DFT results

| Compound | Space group | Theory | Remark | Highest optical phonon frequency at Γ [cm⁻¹] |
|---|---|---|---|---|
| Ca₂HgC₃N₆ | C2/m | PET-OMAD-S (machine-learned potential) | without LO-TO splitting | 2021 |
| ZrPd₂In₅ | I4/mmm | PET-OMat-S (machine-learned potential) | without LO-TO splitting | 163 |
| La₂NiPdZn | Imm2 | MACE-MPA-0 (machine-learned potential) | without LO-TO splitting | 146 |
| CaHgAl₄Ge₂ | R3̄m | PET-OMat-S (machine-learned potential) | without LO-TO splitting | 292 |
| PdCo₆ | C2/m | PET-OMat-S (machine-learned potential) | without LO-TO splitting | 249 |
| Na₂MgGeS₄ | I4̄2m | PET-MAD-S 1.6 (machine-learned potential) | without LO-TO splitting | 401 |
| Mg₂Pb₃GeSn₂S₈ | C2/m | PET-MAD-S 1.6 (machine-learned potential) | without LO-TO splitting | 288 |
| Sn₂Ge₃Se₂Te₃ | R3̄m | PET-OMat-S (machine-learned potential) | without LO-TO splitting | 161 |
| SrCa3Ni4 | P3m1 | PET-OMat-S (machine-learned potential) | without LO-TO splitting | 273 |
| BaNbAs₂ | R3̄m | PET-OMAD-S (machine-learned potential) | without LO-TO splitting | 225 |
| KAuH2S2 | Pm | PET-OMAD-S (machine-learned potential) | without LO-TO splitting | 2494 |
| Ca₂CoPtN | P4/mmm | HSE06 | without LO-TO splitting | 892 |